First-principles data

[LC-ωPBE-D3(BJ)/SMD//B3LYP-D4] the aqueous cleavage of the Si-Si bond of SiH2(OH)-Si(GeH3)3 (a cluster model of SiGe) by water, 3 further explicit waters, in pure water, direct path with no adduct (remark: this method missed its lab check): Gibbs free energy barrier at 25 °C (largest rise from the reactants or any preceding minimum) = 101.6 kJ/mol, log10 of the Eyring rate constant per bond (s⁻¹) in pure water at 25 °C = -5.0
[ωB97M-V/SMD//B3LYP-D4] the aqueous cleavage of the Si-Ge bond of Si(OSiH3)2(GeH3)-GeH3 (a cluster model of SiGe under its native oxide) by OH⁻, 3 further explicit waters, etchant at 1 mol/L, associative path (remark: this method missed its lab check; ωB97M-V's barriers for Ge and SiGe are far above those from measured etch rates): Gibbs free energy barrier at 25 °C (largest rise from the reactants or any preceding minimum) = 36.3 kJ/mol, log10 of the Eyring rate constant per bond (s⁻¹) at 25 °C and 1 M etchant = 6.4, log10 of the dilute-limit bimolecular TST rate constant per bond in M⁻¹ s⁻¹ at 25 °C = 6.4
[LC-ωPBE-D3(BJ)/SMD//B3LYP-D4] scission by aqueous HF₂⁻ of the Hf–N bond in a Hf(OH)₃-NHHf(OH)₃ cluster modeling the oxidized surface of hafnium nitride, 3 additional explicit waters, etchant concentration 1 mol/L, via initial coordination of the entering group to the metal (remark: this method missed its lab check; the metal has fewer neighbors than in many solids, so may react far more easily than its film; the metal may hold too few waters; ωB97M-V's barriers on metals are below measured ones; forms with a further bridge, which can be much lower, were left out): Gibbs energy of activation at 25 °C taken as the largest increase from the reactants or any preceding minimum on or off the reaction path = 97.9 kJ/mol, log10 of the Eyring rate constant per bond (s⁻¹) at 25 °C and 1 M etchant = -4.4
[ωB97M-V/C-PCM//B3LYP-D4] the aqueous cleavage of the Si-Si bond of SiH2(OH)-Si(SiH3)2GeH3 (a cluster model of SiGe) by HF2⁻, 3 further explicit waters, etchant at 1 mol/L, associative path (remark: this method missed its lab check; rough, as its top isn't a saddle): Gibbs free energy barrier at 25 °C (largest rise from the reactants or any preceding minimum) = 91.0 kJ/mol, log10 of the Eyring rate constant per bond (s⁻¹) at 25 °C and 1 M etchant = -3.2
[r2SCAN-D4/SMD//B3LYP-D4] attack of HF₂⁻ on Si(OH)₃-CH₂CH₂SiH₃ (a cluster representing SiC or SiCO) with Si–C cleavage in water, 3 further explicit waters, etchant at 1 mol/L, an alternative to the lowest path found, dissociative path (remark: this method missed its lab check; the vibrations don't confirm a saddle): Gibbs free energy barrier at 25 °C (largest rise from the reactants or any preceding minimum) = 156.8 kJ/mol
[LC-ωPBE-D3(BJ)/SMD//B3LYP-D4] oxidative attack of aqueous peroxyacetic acid on the Ge–Si bond of the Ge(OSiH₃)(SiH₃)₂-SiH₃ cluster used to model SiGe below its native oxide, 3 additional explicit water molecules, 1 M etchant, stepwise oxidation (remark: this method missed its lab check; ωB97M-V's barriers for Ge and SiGe are far above those from measured etch rates): Gibbs free energy barrier at 25 °C (largest rise from the reactants or any preceding minimum) = 100.8 kJ/mol, log10 of the Eyring rate constant per bond (s⁻¹) at 25 °C and 1 M etchant = -4.9
[ωB97M-V/SMD//B3LYP-D4] Ga–O bond rupture by aqueous HCl attack on gallium silicate modeled as the [Ga(OH)₃–OSi(OH)₃]⁻ cluster, 3 additional explicit water molecules, 1 M preassociated etchant, incoming ligand binds to the metal first (remark: this method missed its lab check; the metal has fewer neighbors than in many solids, so may react far more easily than its film; the metal may hold too few waters; ωB97M-V's barriers on metals are below measured ones; forms with a further bridge, which can be much lower, were left out): Gibbs free energy barrier at 25 °C (largest rise from the reactants or any preceding minimum) = 43.8 kJ/mol, log10 of the Eyring rate constant per bond (s⁻¹) at 25 °C and 1 M preassociated etchant = 5.1
[r2SCAN-D4/SMD//B3LYP-D4] aqueous etch step in which water breaks the Si-H bond of SiGe (modeled as the cluster SiH₂(GeH₃)-H), microsolvated by 3 additional waters, in pure water, direct adduct-free channel (remark: this method missed its lab check): Gibbs free energy barrier at 25 °C (largest rise from the reactants or any preceding minimum) = 112.2 kJ/mol, log10 of the Eyring rate constant per bond (s⁻¹) in pure water at 25 °C = -6.9
[r2SCAN-D4/SMD//B3LYP-D4] the aqueous cleavage of the Ta-O bond of TaO(OH)2-OTaO(OH)2 (a cluster model of Ta2O5) by HF, 3 further explicit waters, etchant at 1 mol/L, an alternative to the lowest path found, a path on which the metal first binds the new group (remark: this method missed its lab check; the metal has fewer neighbors than in many solids, so may react far more easily than its film; the metal may hold too few waters; ωB97M-V's barriers on metals are below measured ones; forms with a further bridge, which can be much lower, were left out): Gibbs free energy barrier at 25 °C (largest rise from the reactants or any preceding minimum) = 91.4 kJ/mol
[r2SCAN-D4/SMD//B3LYP-D4] aqueous cleavage of the Si-H bond of Si(OSiH3)(SiH3)(OH)-H (a cluster model of silicon with oxygen) by HF, microsolvated by 3 extra waters, 1 mol/L etchant, associative route, not the most favorable path found (remark: this method missed its lab check): Gibbs free energy barrier at 25 °C (largest rise from the reactants or any preceding minimum) = 47.7 kJ/mol
[r2SCAN-D4/SMD//B3LYP-D4] Si(NHSiH₃)F₂-NHSiH₃ + H₃PO₄ reaction in water (Si–N bond breaking, silicon nitride cluster model), 3 additional explicit water molecules, 1 M etchant, associative mechanism (remark: this method missed its lab check; ωB97M-V's Si-N barriers are far below those from measured etch rates): Gibbs free energy barrier at 25 °C (largest rise from the reactants or any preceding minimum) = 28.7 kJ/mol, log10 of the Eyring rate constant per bond (s⁻¹) at 25 °C and 1 M etchant = 7.8
[LC-ωPBE-D3(BJ)/SMD//B3LYP-D4] acidic Ge–O hydrolysis (cluster: Ge(OH)₃-OGeH₃, model for: GeO₂, etchant: aq. H₃O⁺), 3 additional explicit water molecules, 1 M etchant, associative mechanism (remark: this method missed its lab check; probably too high, as the hydronium must stay beside the bond): Gibbs free energy barrier at 25 °C (largest rise from the reactants or any preceding minimum) = 58.0 kJ/mol, log10 of the Eyring rate constant per bond (s⁻¹) at 25 °C and 1 M etchant = 2.6
[ωB97M-V/SMD//B3LYP-D4] aqueous cleavage of the Si-H bond of Si(SiH3)3-H (a cluster model of silicon) by HF with acetic acid, reactants plus 3 explicit H2O, preformed etchant complex conc. 1 M, direct non-adduct route (remark: this method missed its lab check): Gibbs free energy barrier at 25 °C (largest rise from the reactants or any preceding minimum) = 89.2 kJ/mol, log10 of the Eyring rate constant per bond (s⁻¹) at 25 °C and 1 M preassociated etchant = -2.8
[r2SCAN-D4/SMD//B3LYP-D4] aqueous-phase B–O bond scission by HF + H₃O⁺ in the B₂O₃ model cluster B(OH)₂-OB(OH)₂, 3 more waters included explicitly, 1 mol dm⁻³ etchant with its components already associated, proceeds associatively, not by the lowest path found (remark: this method missed its lab check): Gibbs free energy barrier at 25 °C (largest rise from the reactants or any preceding minimum) = 45.4 kJ/mol
[LC-ωPBE-D3(BJ)/SMD//B3LYP-D4] the aqueous cleavage of the Si-N bond of SiF3-NHSiH3 (a cluster model of silicon nitride) by H2PO4⁻, 3 further explicit waters, etchant at 1 mol/L, an alternative to the lowest path found, associative path (remark: this method missed its lab check; ωB97M-V's Si-N barriers are far below those from measured etch rates): Gibbs free energy barrier at 25 °C (largest rise from the reactants or any preceding minimum) = 41.4 kJ/mol
[LC-ωPBE-D3(BJ)/SMD//B3LYP-D4] the aqueous cleavage of the Ge-O bond of Ge(OH)F2-OGe(OH)3 (a cluster model of GeO2) by acid hydrolysis with H3O⁺, 3 further explicit waters, etchant at 1 mol/L, an alternative to the lowest path found, associative path (remark: this method missed its lab check; probably too high, as the hydronium must stay beside the bond): Gibbs free energy barrier at 25 °C (largest rise from the reactants or any preceding minimum) = 62.2 kJ/mol
[LC-ωPBE-D3(BJ)/SMD//B3LYP-D4] hydrolysis of the Si-Si bond in SiH(SiH₃)F-SiH₃ (a cluster model of silicon) in aqueous solution, microsolvated by 3 additional waters, in pure water, associative channel (remark: this method missed its lab check): Gibbs free energy barrier at 25 °C (largest rise from the reactants or any preceding minimum) = 101.3 kJ/mol, log10 of the Eyring rate constant per bond (s⁻¹) in pure water at 25 °C = -5.0
[LC-ωPBE-D3(BJ)/SMD//B3LYP-D4] the aqueous cleavage of the B-N bond of B(OH)2-NHSiH3 (a cluster model of SiBN) by F⁻, 3 further explicit waters, etchant at 1 mol/L, an alternative to the lowest path found, associative path (remark: this method missed its lab check): Gibbs free energy barrier at 25 °C (largest rise from the reactants or any preceding minimum) = 89.4 kJ/mol
[PBE0-D3(BJ)/SMD//B3LYP-D4] the aqueous cleavage of the Si-O bond of Si(CH=CH2)(OH)2-OSiH3 (a cluster model of a low-k film or a silane's monolayer) by OH⁻, 3 further explicit waters, etchant at 1 mol/L, associative path (remark: this method missed its lab check): Gibbs free energy barrier at 25 °C (largest rise from the reactants or any preceding minimum) = 60.9 kJ/mol, log10 of the Eyring rate constant per bond (s⁻¹) at 25 °C and 1 M etchant = 2.1
[ωB97M-V/SMD//B3LYP-D4] cleavage of the Si–C bond in Si(OH)₃-CH₃, a molecular model of low-k organosilicate glass, by aqueous HF + H₃O⁺, 3 more waters included explicitly, 1 mol dm⁻³ etchant with its components already associated, proceeds associatively (remark: this method missed its lab check): Gibbs free energy barrier at 25 °C (largest rise from the reactants or any preceding minimum) = 157.7 kJ/mol, log10 of the Eyring rate constant per bond (s⁻¹) at 25 °C and 1 M preassociated etchant = -14.8
[LC-ωPBE-D3(BJ)/SMD//B3LYP-D4] Si(OH)F-Si + HO₂⁻ reaction (aqueous Si-Si oxidation, Si(100) modeled as an edge of the H-terminated Si10 cage), 3 additional explicit water molecules, 1 M etchant, stepwise oxidation (remark: this method missed its lab check; rough, as its top isn't a saddle): Gibbs free energy barrier at 25 °C (largest rise from the reactants or any preceding minimum) = 38.3 kJ/mol, log10 of the Eyring rate constant per bond (s⁻¹) at 25 °C and 1 M etchant = 6.1
[PBE0-D3(BJ)/SMD//B3LYP-D4] aqueous cleavage of the Si-O bond of Si(OH)3-OAl(OH)3⁻ (a cluster model of a silicate of Al) by H3PO4, 3 additional explicit water molecules, 1 M etchant, associative mechanism (remark: this method missed its lab check; the metal has fewer neighbors than in many solids, so may react far more easily than its film; the metal may hold too few waters; forms with a further bridge, which can be much lower, were left out): Gibbs free energy barrier at 25 °C (largest rise from the reactants or any preceding minimum) = 80.1 kJ/mol, log10 of the Eyring rate constant per bond (s⁻¹) at 25 °C and 1 M etchant = -1.2
[ωB97M-V/SMD//B3LYP-D4] Si nitride Si-N bond cleavage by H₃PO₄ + H₃O⁺ (Si(NHSiH₃)₂(OH)-NHSiH₃ cluster, water as solvent), 3 more waters included explicitly, 1 mol dm⁻³ etchant with its components already associated, proceeds associatively, not by the lowest path found (remark: this method missed its lab check; ωB97M-V's Si-N barriers are far below those from measured etch rates): Gibbs free energy barrier at 25 °C (largest rise from the reactants or any preceding minimum) = 40.1 kJ/mol
[ωB97M-V/SMD//B3LYP-D4] the aqueous cleavage of the Ge-O bond of Ge(OH)3-OSiH3 (a cluster model of SiGe's oxide) by NH3, 3 further explicit waters, etchant at 1 mol/L, associative path (remark: this method missed its lab check): Gibbs free energy barrier at 25 °C (largest rise from the reactants or any preceding minimum) = 66.0 kJ/mol, log10 of the Eyring rate constant per bond (s⁻¹) at 25 °C and 1 M etchant = 1.2, log10 of the dilute-limit bimolecular TST rate constant per bond in M⁻¹ s⁻¹ at 25 °C = 1.2
[r2SCAN-D4/SMD//B3LYP-D4] Si–C bond cleavage in the SiC or SiCO cluster model Si(CH₂SiH₃)F₂-CH₂SiH₃ by F⁻ in aqueous solution, 3 additional explicit water molecules, 1 M etchant, associative mechanism (remark: this method missed its lab check; B3LYP-D4 and ωB97M-V disagree, so the saddle may be misplaced): Gibbs free energy barrier at 25 °C (largest rise from the reactants or any preceding minimum) = 146.2 kJ/mol, log10 of the Eyring rate constant per bond (s⁻¹) at 25 °C and 1 M etchant = -12.8
[PBE0-D3(BJ)/SMD//B3LYP-D4] aqueous cleavage of the Si-O bond of Si(OH)2-O in the ring Si(OH)2O(Si(OH)2O)2 (a cluster model of strained SiO2) by H3PO4, microsolvated by 3 extra waters, 1 mol/L etchant, associative route, not the most favorable path found (remark: this method missed its lab check): Gibbs free energy barrier at 25 °C (largest rise from the reactants or any preceding minimum) = 73.4 kJ/mol
[r2SCAN-D4/SMD//B3LYP-D4] aqueous cleavage of the Si-O bond of Si(OH)3-OSiH3 (a cluster model of SiO2) by water (helped by NH4⁺), 3 additional explicit water molecules, 1 M etchant, associative mechanism (remark: this method missed its lab check): Gibbs free energy barrier at 25 °C (largest rise from the reactants or any preceding minimum) = 76.9 kJ/mol, log10 of the Eyring rate constant per bond (s⁻¹) at 25 °C and 1 M etchant = -0.7
[ωB97M-V/SMD//B3LYP-D4] the aqueous cleavage of the Al-N bond of Al(OH)2(H2O)-NHAl(OH)2(H2O) (a cluster model of AlN) by H2SO4, 3 further explicit waters, etchant at 1 mol/L, its parts already together, a path on which the metal first binds the new group (remark: this method missed its lab check; the metal has fewer neighbors than in many solids, so may react far more easily than its film; the metal may hold too few waters; ωB97M-V's barriers on metals are below measured ones; forms with a further bridge, which can be much lower, were left out): Gibbs free energy barrier at 25 °C (largest rise from the reactants or any preceding minimum) = 90.5 kJ/mol, log10 of the Eyring rate constant per bond (s⁻¹) at 25 °C and 1 M preassociated etchant = -3.1
[ωB97M-V/SMD//B3LYP-D4] Si–N bond scission in aqueous Si(CH₂SiH₃)(OH)₂-NHSiH₃, a molecular model of SiCN, by H2O with the aid of H₃PO₄, 3 additional explicit water molecules, 1 M etchant, associative mechanism (remark: this method missed its lab check; ωB97M-V's Si-N barriers are far below those from measured etch rates): Gibbs free energy barrier at 25 °C (largest rise from the reactants or any preceding minimum) = 41.8 kJ/mol, log10 of the Eyring rate constant per bond (s⁻¹) at 25 °C and 1 M etchant = 5.5, log10 of the dilute-limit bimolecular TST rate constant per bond in M⁻¹ s⁻¹ at 25 °C = 5.5
[ωB97M-V/C-PCM//B3LYP-D4] aqueous cleavage of the Si-O bond of C6H18O3Si3 (SMILES C[Si]1(C)O[Si](C)(C)[O:2][Si:1](C)(C)O1, between its mapped atoms) by acid hydrolysis with H3O⁺, 3 additional explicit water molecules, 1 M etchant, associative mechanism (remark: this method missed its lab check; probably too high, as the hydronium must stay beside the bond): Gibbs free energy barrier at 25 °C (largest rise from the reactants or any preceding minimum) = 91.9 kJ/mol, log10 of the Eyring rate constant per bond (s⁻¹) at 25 °C and 1 M etchant = -3.3
[DLPNO-CCSD(T)/CBS//B3LYP-D4 plus ωB97M-V/SMD solvation] the aqueous cleavage of the B-N bond of B(OH)2-NHSiH3 (a cluster model of SiBN) by water, 3 further explicit waters, in pure water, an alternative to the lowest path found, associative path (remark: this method missed its lab check): Gibbs free energy barrier at 25 °C (largest rise from the reactants or any preceding minimum) = 97.4 kJ/mol
[r2SCAN-D4/SMD//B3LYP-D4] Si(SiH₃)(OH)₂-SiH₃ + 2 HF (aqueous Si–Si cleavage, Si cluster model), 3 more waters included explicitly, 1 mol dm⁻³ etchant with its components already associated, proceeds associatively, not by the lowest path found (remark: this method missed its lab check): Gibbs free energy barrier at 25 °C (largest rise from the reactants or any preceding minimum) = 74.4 kJ/mol